First-principles data

At the r²SCAN level, the HfSiO4(110) surface (space group F-43m) (11.7 Å film) (remark: doubtful: it includes the strain energy of another functional's geometry) shows a surface energy of 1.66 J/m2.

At the r²SCAN level, the Hf5NbC6(010) surface (space group C2/m) (9.8 Å film) (remark: doubtful: it includes the strain energy of another functional's geometry) shows a surface energy of 3.73 J/m2.

According to PBE+D3(BJ), a neutral Mo vacancy defect (VMo) (next to 3 S and 3 Se) in MoWS2Se2 (space group P3m1) (36-atom cell) has a calculated gap between filled and empty levels of 0.000 eV.

According to PBE+D3(BJ), Cd2Zr2P3Cl3 (space group C2/m) has a volume of 22.5 Å³/atom.

According to PBEsol, YScInN3 (space group I4mm) has a hole mass (harmonic mean over directions) of 0.383 m_e, a shear modulus (Hill average) of 110.8 GPa, a Young's modulus (Hill average) of 276.0 GPa, an elastic constant C11 of 348.6 GPa and an elastic constant C12 of 77.21 GPa.

At the PBEsol level, WCTe (space group Cmc21) (remark: doubtful: it includes the strain energy of another functional's geometry) shows a formation energy of 0.61 eV/atom.

According to PBE+D3(BJ), a 2D sheet of As2Se3 (space group R-3m) (3 layers) has a calculated band gap of 0.41 eV. Experiment gives bulk As2Se3 (amorphous) an optical gap of 1.8 eV (bulk glass).

According to PBE, the SrPd2As2(100) surface (space group P4/nmm) (4.5 Å film) has a surface energy of 0.67 J/m2.

According to PBEsol, the (110) surface of Li4C2PN3 (space group Amm2) (8.0 Å film) has an ionization energy of 4.92 eV.

According to PBE, C40 TaSi2 (space group P6222) has a formation energy of -0.48 eV/atom. Experiment gives it a formation enthalpy of -27.9 kcal/mol (298 K).

According to r²SCAN, CoNi2S4 (space group Fddd) has a density of states within about 0.4 eV of the Fermi level of 0.482 states/eV per atom.

At the PBE level, the neutral Mg self-interstitial (Mg_i) in LiMgVO4 (space group Cmcm) (28-atom cell) shows a net spin moment of the cell of 2 μB and a largest spin moment on one atom of 0.886 μB.

At the PBEsol level, Si substituting for Al (site 1 of 2) in Ga3Al2N5 (space group Cm) (1 in 6) shows a substitution energy of 1.90 eV.

At the PET-OMat-S (machine-learned potential) level, Ta4Mo2SiCN4 (space group Imm2) shows a formation energy of -0.49 eV/atom.

According to HSE06, a neutral Ti vacancy defect (VTi) (site 1 of 2) in BaSr2Ti3O9 (space group P-3m1) (30-atom cell) has a calculated gap between filled and empty levels of 1.237 eV, a net spin moment of the cell of 4 μB and a largest spin moment on one atom of 0.580 μB.

According to LDA, P substituting for S (site 5 of 7) in W3TaS7Se (space group P3m1) (4.76% P) has a density of states within about 0.4 eV of the Fermi level of 0.205 states/eV per atom.